formula & symmetry & theory & ΔH_f [eV atom⁻¹] \\
\hline
LaFeC (lanthanum iron carbide) & P4_2/mmc & r2SCAN & -0.10 \\
MoIrPt intermetallic & Imm2 & r2SCAN & -0.31 \\
MgWMo2N6 (magnesium tungsten molybdenum nitride) & R3m & r2SCANh & -0.65 \\
Hf4RhN2 & I4/mmm & PBEsol & -1.32 \\